{"compound": "interstitial H in amorphous In-Zn-O with an In/Zn atomic ratio of 1/5", "system": "N = 150 atoms, sample 2", "method": "DD-PBE0 + transition-state theory with r²SCAN prefactors", "remark": "a learned potential made the glass; the activation energy is too high, to judge by measurements", "log₁₀(D / cm² s⁻¹) in charge state +1 at 100 °C": -18.2, "log₁₀(D / cm² s⁻¹) in charge state +1 at 200 °C": -14.6, "log₁₀(D / cm² s⁻¹) in charge state +1 at 300 °C": -12.3, "log₁₀(D / cm² s⁻¹) in charge state +1 at 400 °C": -10.7}
{"compound": "α-cristobalite SiO₂(101) with a single-silanol density of 4.9 nm⁻²", "system": "reaction O-SiH2I* + NH2 → O-SiHI* + NH3 (hydrogen abstraction by a radical; following O-H* + SiH2I2 → O-SiH2I* + HI; the grafted Si is bonded to one O of the surface), 1.63 nm² supercell", "method": "HSE06-D3(BJ)//r²SCAN+rVV10 with a ωB97M-V cluster correction", "remark": "not checked against measurements", "ΔE_rxn (separated reactants → separated products) [eV]": -0.87, "reaction energy ΔE from non-interacting reactants to adsorbed products, desorption not included [eV]": -1.52, "ΔE for desorption of the volatile product [eV]": 0.65}
{"compound": "iPr-amd adsorbed on Co/Si-terminated CoSi2(110)", "system": "iPr-amd: N,N'-diisopropylacetamidinate", "method": "rev-vdW-DF2", "minimum adsorbate–surface N–Co distance [Å]": 1.97, "minimum adsorbate–surface N–Si distance [Å]": 1.84, "longest C–C bond in the adsorbed species [Å]": 1.54, "largest C-N bond length inside the adsorbate [Å]": 1.50}
{"compound": "amorphous indium gallium zinc oxide with an atomic ratio of In:Ga:Zn = 10:1:1", "system": "Zn atom (bonded to 3 O; to 4 O without the defect; 2.94 Å from the defect) at interstitial H (charge -1; as a hydroxyl; nearest metals In at 2.6 Å, Zn at 2.6 Å, In at 2.7 Å, In at 2.8 Å and Zn at 2.9 Å)", "method": "r2SCAN", "remark": "such values missed their lab check; a learned potential made the glass; it may ionize in a larger cell; metals trap two of the electrons, and in HSE06 such forms are almost never as stable as charge +1", "⁶⁷Zn NMR quadrupolar coupling parameter C_Q [MHz]": 48.6, "electric-field-gradient (EFG) asymmetry η": 0.37}
{"compound": "the reaction AlH(N(CH3)2)* → Al(N(CH3)2)* + H* on Al/Ir-terminated IrAl(110)", "method": "harmonic transition-state theory on r²SCAN+rVV10//rev-vdW-DF2", "remark": "the same calculation in rev-vdW-DF2 missed its lab check on barriers; a bond is so stretched that an adsorbate may be little more than its pieces", "log₁₀ of the forward rate constant k_f (s⁻¹) at 200 °C": 11.9, "log₁₀ of the forward rate constant k_f (s⁻¹) at 300 °C": 12.2, "log₁₀ of the forward rate constant k_f (s⁻¹) at 400 °C": 12.4}
{"compound": "zinc oxide", "system": "Mn_Zn defect, charge +2, spin 3/2, about Cs symmetry, nucleus: Zn with 4 O at 1.93 to 2.04 Å, 3.33 Å from the atom with the most spin, mean of 2 alike", "method": "HSE06", "remark": "the isotropic part lacks core polarization", "zinc-67 hyperfine interaction along the principal axis of weakest coupling [MHz]": 1.77, "intermediate-magnitude principal value of the ⁶⁷Zn hyperfine tensor [MHz]": 2.04, "largest-magnitude principal value of the ⁶⁷Zn hyperfine tensor [MHz]": 2.90}
{"compound": "gas-phase dissociation CuH(hfac)⁺ (rearranged) → Cu(hfac)⁺ + H", "system": "hfac: hexafluoroacetylacetonato", "method": "ωB97M-V//ωB97X-D3(BJ)", "remark": "not checked against measurements", "dissociation energy at 0 K [eV]": 3.47}
{"compound": "amorphous Ga-Zn-O with Ga:Zn = 1:2", "system": "O atom (bonded to 1 Ga and 3 Zn; 3.18 Å from the defect) at an O vacancy holding one H (charge -1; as H on metal; the missing O was bonded to 4 Zn; nearest metals Zn at 1.6 Å, Zn at 1.8 Å, Zn at 1.9 Å, Zn at 2.1 Å and Zn at 2.9 Å)", "method": "LAK on r²SCAN geometries", "remark": "such values missed their lab check; a learned potential made the glass; it may ionize in a larger cell; metals trap two of the electrons, and in HSE06 such forms are almost never as stable as charge +1; the sign means little, as η is near 1", "¹⁷O QCC (C_Q) [MHz]": 3.01}
{"compound": "fluorine–mercury neutral-atom pair in isolation", "system": "pair energy minus the sum of the isolated-atom energies, lowest state found", "method": "scalar-relativistic CCSD(T)", "remark": "not checked against measurements", "pair interaction energy at an interatomic distance of 2 Å [eV]": -1.317}
{"compound": "RuO₄ on the (0001) surface of ruthenium precovered with 9.8 oxygen atoms per nm²", "system": "surface cell area 1.02 nm²", "method": "optB88-vdW//rev-vdW-DF2", "remark": "the same calculation in rev-vdW-DF2 missed its lab check on clean surfaces; an adsorbed state may be short-lived; it may split as it lands; a ligand has nearly left the adsorbed molecule; it binds differently on the clean surface", "ΔΔE_ads vs. clean surface (positive = weaker binding) [eV]": 2.37}
{"compound": "Si in place of Hf paired with a vacancy of O at the 180° domain wall on (010) in polar orthorhombic (Pca21) Hf0.5Zr0.5O2", "system": "with the tetragonal pattern reversed and the polar layers in register, which is locally Pbca, cations ordered in planes that alternate along c, charge 0, defect at (0, 0, 0) and (0.25, -0.25, 0.25) of the non-polar parent's cell, 3-fold O site, one defect per 53 Å² of wall, wall moving with oxygen crossing the cation plane", "method": "r²SCAN+rVV10", "remark": "not checked against measurements; the defect partly reverses its neighbours; a lower path may be missing; an upper bound", "energy barrier for the domain wall to step through the defect in the easier direction [eV]": 0.396, "barrier to the wall stepping through the defect in the less favorable direction [eV]": 0.937, "highest overall energy barrier for domain-wall motion past the defect in the easier direction [eV]": 1.668, "overall barrier to wall passage through the defect, higher-barrier direction [eV]": 1.669}
{"compound": "Ge (Fd-3m) substitutionally doped with 1.4×10²¹ cm⁻³ Bi (3.12 at.%)", "system": "periodically doped with neutral impurities, r2SCAN cell parameters from before doping, excluding SOC, CB edge read at the L point", "method": "r2SCAN", "remark": "not checked against measurements", "electron–dopant scattering potential (rms matrix element × cell volume) for states 1.11 Å⁻¹ apart and 0.03 eV from the band edge [eV Å³]": 46}
{"compound": "a-HfO₂ with an OH site density of 6.7 sites/nm²", "system": "HfI4 adsorbed, 1.19 nm² supercell", "method": "transition-state theory on optB88-vdW//r²SCAN+rVV10", "remark": "not checked against measurements; one patch of a glass that a learned potential made", "Arrhenius activation energy E_a,des for desorption of the intact molecule, T = 250 °C [eV]": 2.54, "common logarithm of k_des in s⁻¹ for the molecularly adsorbed species leaving intact at 150 °C": -12.1, "common logarithm of k_des in s⁻¹ for the molecularly adsorbed species leaving intact at 250 °C": -6.3, "common logarithm of k_des in s⁻¹ for the molecularly adsorbed species leaving intact at 350 °C": -2.4, "common logarithm of k_des in s⁻¹ for the molecularly adsorbed species leaving intact at 450 °C": 0.4}
{"compound": "MoO₂Cl₂ + H₂O → MoO(OH)₂Cl₂ (addition, gas phase)", "method": "ωB97M-V//ωB97X-D3(BJ)", "remark": "not checked against measurements", "H(products) − H(reactants) at 298 K [kJ/mol]": 3.0, "ΔG of reaction at 100 °C and 1 bar [kJ/mol]": 58.7, "ΔG of reaction at 200 °C and 1 bar [kJ/mol]": 73.6, "ΔG of reaction at 300 °C and 1 bar [kJ/mol]": 88.2, "ΔG of reaction at 400 °C and 1 bar [kJ/mol]": 102.6}
{"compound": "bare m-ZrO₂(1̄11) surface", "system": "Cl atom (in Cl2HSi; bonded to Si, and to Zr of the surface; one of 2 alike) of reacted SiHCl3 (split into Cl2HSi (on O and Zr) and Cl (on Zr)), surface coverage 0.75 nm⁻²", "method": "r²SCAN on r²SCAN+rVV10 geometries", "remark": "other products may be lower", "atoms-in-molecules (AIM) charge on Cl in the ground state [e]": -0.75, "net Bader charge of the core-ionized chlorine atom, core-hole charge included [e]": 0.01, "adsorbate's uptake of Bader electrons in response to core ionisation (overstates the charge transfer)": 0.16}
{"compound": "reaction MoO2(acac)2* + H* → MoO2(acac)* + Hacac* on Mo(110)", "system": "Hacac: acetylacetone (enol), acac: acetylacetonate", "method": "harmonic transition-state theory on r²SCAN+rVV10//rev-vdW-DF2", "remark": "the same calculation in rev-vdW-DF2 missed its lab check on barriers; the saddle is only one stage's, and another may be higher; DFT didn't follow the whole path", "base-10 logarithm of the per-site forward rate constant in s⁻¹ at 200 °C and unit coverages": -6.4, "base-10 logarithm of the per-site forward rate constant in s⁻¹ at 300 °C and unit coverages": -3.0, "base-10 logarithm of the per-site forward rate constant in s⁻¹ at 400 °C and unit coverages": -0.6, "base-10 logarithm of the per-site reverse rate constant in s⁻¹ at 300 °C and unit coverages": -4.2}
{"compound": "the reaction SiOCH(CH3)2* → CH3CH(CH3)O* + Si* on Si-terminated C49-TiSi2(021) (axes a < c < b)", "method": "rev-vdW-DF2", "remark": "not checked against measurements", "reaction energy with each species adsorbed separately [eV]": -0.25}
{"compound": "the aqueous cleavage of the In-O bond of In(OH)2(H2O)-OSn(OH)3 (a cluster model of an oxide of In, Ga, Zn or Sn, such as IGZO or ITO) by H3PO4", "system": "3 further explicit waters, etchant at 1 mol/L, a path on which the metal first binds the new group", "method": "PBE0-D3(BJ)/SMD//B3LYP-D4", "remark": "this method missed its lab check; includes the metal's uptake of water; the metal may hold too few waters; forms with a further bridge, which can be much lower, were left out", "complexation free energy at 25 °C (reactant complex minus separated reactants) [kJ/mol]": -78.5, "G_rel of the intermediate after coordination of a new non-water ligand to the metal and before bond cleavage (25 °C, reference: separated reactants) [kJ/mol]": -118.1, "relative free energy of TS2 at 25 °C (In-O cleavage, separated reactants taken as zero) [kJ/mol]": -81.8, "ΔG_PC relative to isolated reactants (T = 25 °C) [kJ/mol]": -88.7}
{"compound": "single Au atom adsorbed on free-standing pentagonal PdSe₂ monolayer", "method": "rev-vdW-DF2", "remark": "depends on the cell's size; not checked against measurements", "E^f[D^0] with fcc Au as the Au reservoir [eV]": 1.64}
{"compound": "amorphous InGaZnO₄ quenched at 270 K/ps", "system": "O atom (bonded to 2 In and 1 Ga at 1.84 to 2.08 Å), quenched, defect-free, sample ID 7", "method": "LAK on r²SCAN geometries", "remark": "such values missed their lab check; a learned potential made the glass", "¹⁷O QCC (C_Q) [MHz]": 5.01}
{"compound": "hydroxylated rutile SnO2(110), with 4.7 terminal OH and 4.7 bridging OH per nm²", "system": "Si atom (in C3H9Si; bonded to 3 C, and to O of the surface) of the adsorbed product of the step O-H* + SiMe3(NMe2) → O-SiMe3* + HNMe2, coverage 0.78 per nm²", "method": "PBEsol ΔSCF on r²SCAN+rVV10 geometries", "remark": "its lab check passed, but had no case like this; the product may have lower forms", "E_B(Si 2p3/2) (adsorbate-free surface E_vac = 0, calibrated to one experimental line) [eV]": 105.38}
{"compound": "N occupying the oxygen site in amorphous 3:1:2 In-Ga-Zn oxide", "system": "O site with Ga–O = 1.95 Å and In–O = 2.08, 2.19, 2.27 Å before defect formation, E_F = E_CBM, chemical potentials from ½N₂ and ½O₂", "method": "r2SCAN", "remark": "a learned potential made the glass; not checked against measurements, and a related check on crystals missed; one site in one model", "formation energy at charge +1 [eV]": 4.65, "formation energy at charge -1 [eV]": 3.82}
{"compound": "C replacing Si at the coherent interface between C54-TiSi₂(001) and O-terminated α-quartz SiO₂(0001)", "system": "one solute atom in 0.59 nm², cells matched 1:1 at the surfaces, in-plane twist 0.1°, SiO₂ strains -2.9% and -3.4%, abc setting ordered shortest to longest", "method": "r2SCAN", "remark": "not checked against measurements; an idealized interface, with no sites tried inside the SiO2; the host has moments that may be an artifact; the conductor would break within itself first; the fracture surfaces are metastable; the bare oxygen-rich face may have a lower form", "free-surface segregation energy (substitutional, bulk TiSi₂ reference, solute on the TiSi₂ fracture face, negative = binding) [eV]": -3.12}
{"compound": "zinc-blende GaAs", "space_group": "F-43m", "system": "interstitial C, charge 0, spin 1, about Cs symmetry, nucleus: Ga with 4 As at 2.41 to 2.44 Å, 3.52 Å from the atom with the most spin, mean of 2 alike", "method": "PBEsol on HSE06 geometries", "remark": "the isotropic part lacks core polarization", "isotropic hf interaction constant a of ⁶⁹Ga [MHz]": 76.1, "b(⁶⁹Ga) (axial hf term, A∥ = a + 2b) [MHz]": 6.40}